{"formula": "NaSr5Ca2MnMo7O32", "sg": "P-4", "case": "(001) surface", "xc": "HSE06, as a correction to r2SCAN+rVV10", "remark": "from the mean of two faces 0.5 eV apart", "ionisation energy by HSE06 [eV]": 8.29, "electron affinity by HSE06 at the most stable face [eV]": 5.90}
{"formula": "B3 BeTe", "case": "(110) facet", "xc": "HSE06, as a correction to r2SCAN+rVV10", "ionisation energy by HSE06 [eV]": 5.66, "electron affinity by HSE06 [eV]": 2.98}
{"formula": "Mo2S3Se", "sg": "#156", "case": "(0001) facet", "xc": "HSE06, as a correction to r2SCAN+rVV10", "remark": "from the mean of two unlike faces; about 0.4 eV less on a face of like energy", "ionisation energy by HSE06 [eV]": 5.54, "electron affinity by HSE06 at the most stable face [eV]": 4.40}
{"formula": "Al2HfO5", "sg": "#63", "case": "(110) facet, against: GaAs", "xc": "HSE06, as a correction to r2SCAN", "remark": "a learned potential puts a cut that couldn't be used 0.23 J/m² lower; the crystal distorts in a learned potential", "ionisation energy by HSE06 [eV]": 7.36, "electron affinity by HSE06 [eV]": 0.54}
{"formula": "O3ScY", "sg": "#62", "case": "(112) facet, against: GaAs", "xc": "HSE06, as a correction to r2SCAN", "ionisation energy by HSE06 [eV]": 7.40, "electron affinity by HSE06 [eV]": 1.08}
{"formula": "F3OV", "sg": "#44", "case": "(010) facet", "xc": "HSE06, as a correction to r2SCAN+rVV10", "ionisation energy by HSE06 [eV]": 11.31, "electron affinity by HSE06 at the most stable face [eV]": 6.50}
{"formula": "LiVMoO6", "sg": "P21/m", "case": "(001) surface", "xc": "HSE06, as a correction to r2SCAN+rVV10", "remark": "about 0.5 eV more on a face of like energy; the crystal distorts in a learned potential", "ionisation energy by HSE06 [eV]": 8.09, "electron affinity by HSE06 at the most stable face [eV]": 4.01}
{"formula": "BaCu2S4Ti", "sg": "#57", "case": "(010) facet", "xc": "HSE06, as a correction to r2SCAN+rVV10", "ionisation energy by HSE06 [eV]": 4.86, "electron affinity by HSE06 at the most stable face [eV]": 2.45}
{"formula": "MnGeO4", "sg": "Pbcn", "case": "(110) surface", "xc": "HSE06, as a correction to r2SCAN+rVV10", "ionisation energy by HSE06 [eV]": 9.17, "electron affinity by HSE06 at the most stable face [eV]": 5.50}
{"formula": "BaCs2O2", "sg": "#166", "case": "(0001) facet", "xc": "HSE06, as a correction to r2SCAN+rVV10", "ionisation energy by HSE06 [eV]": 1.99, "electron affinity by HSE06 [eV]": -0.36}
{"formula": "O12ReTe2V", "sg": "#4", "case": "(100) facet", "xc": "HSE06, as a correction to r2SCAN+rVV10", "remark": "about 0.3 eV more on a face of like energy; a learned potential puts a cut that couldn't be used 0.13 J/m² lower", "ionisation energy by HSE06 [eV]": 9.92, "electron affinity by HSE06 at the most stable face [eV]": 6.98}
{"formula": "CsMgTbTe3", "sg": "#63", "case": "(010) facet, against: Si", "xc": "HSE06, as a correction to r2SCAN+rVV10", "remark": "4f levels left out", "ionisation energy by HSE06 [eV]": 3.45, "electron affinity by HSE06 [eV]": 1.10}
{"formula": "AlBa3HO4", "sg": "#140", "case": "(112) facet", "xc": "HSE06, as a correction to r2SCAN+rVV10", "remark": "about 2.1 eV more on a face of like energy", "ionisation energy by HSE06 [eV]": 3.43, "electron affinity by HSE06 [eV]": -1.67}
{"formula": "ScClF2", "sg": "Cmcm", "case": "(010) surface", "xc": "HSE06, as a correction to r2SCAN+rVV10", "ionisation energy by HSE06 [eV]": 9.15, "electron affinity by HSE06 at the most stable face [eV]": 3.22}
{"formula": "NaPrTe2", "sg": "R-3m", "case": "(0001) surface", "xc": "HSE06, as a correction to r2SCAN+rVV10", "remark": "about 1.4 eV more on a face of like energy; 4f levels left out", "ionisation energy by HSE06 [eV]": 3.81, "electron affinity by HSE06 [eV]": 2.09}
{"formula": "BiSb3O4(AsO4)4", "sg": "P1", "case": "(100) surface", "xc": "HSE06, as a correction to r2SCAN+rVV10", "ionisation energy by HSE06 [eV]": 9.46}
{"formula": "Al3BC3", "sg": "#194", "case": "(10-10) facet, against: water", "xc": "HSE06, as a correction to r2SCAN+rVV10", "remark": "the crystal distorts in a learned potential", "ionisation energy by HSE06 [eV]": 5.09, "electron affinity by HSE06 [eV]": 2.45}
{"formula": "cubic ZnIn2S4", "sg": "Fd-3m", "case": "(210) surface, against: water", "xc": "HSE06, as a correction to r2SCAN+rVV10", "remark": "edges about 0.9 eV deeper on a face of like energy", "ionisation energy by HSE06 [eV]": 6.84, "electron affinity by HSE06 [eV]": 4.40}
{"formula": "Ni6Mo2Sb2O17", "sg": "R32", "case": "(0001) surface", "xc": "HSE06, as a correction to r2SCAN+U+rVV10", "ionisation energy by HSE06 [eV]": 9.49, "electron affinity by HSE06 at the most stable face [eV]": 5.54}
{"formula": "Ca3O6Si", "sg": "#15", "case": "(211) facet", "xc": "HSE06, as a correction to r2SCAN+rVV10", "remark": "about 0.4 eV less on a face of like energy", "ionisation energy by HSE06 [eV]": 5.58, "electron affinity by HSE06 [eV]": -0.26}
{"formula": "CaNiO6TaY", "sg": "#7", "case": "(010) facet, against: GaAs", "xc": "HSE06, as a correction to r2SCAN+U", "remark": "about 0.4 eV less on a face of like energy", "ionisation energy by HSE06 [eV]": 7.66, "electron affinity by HSE06 [eV]": 2.54}
{"formula": "CdCl2H3O3Y", "sg": "#11", "case": "(001) facet", "xc": "HSE06, as a correction to r2SCAN+rVV10", "ionisation energy by HSE06 [eV]": 8.82, "electron affinity by HSE06 at the most stable face [eV]": 6.12}
{"formula": "Al2Ga2Ge4Se3Te", "sg": "#160", "case": "(0001) facet, against: TiO2", "xc": "HSE06, as a correction to r2SCAN+rVV10", "remark": "from the mean of two unlike faces", "ionisation energy by HSE06 [eV]": 5.03, "electron affinity by HSE06 [eV]": 3.85}
{"formula": "Au2O4Zn", "sg": "#141", "case": "(001) facet", "xc": "HSE06, as a correction to r2SCAN+rVV10", "ionisation energy by HSE06 [eV]": 8.22, "electron affinity by HSE06 at the most stable face [eV]": 5.63}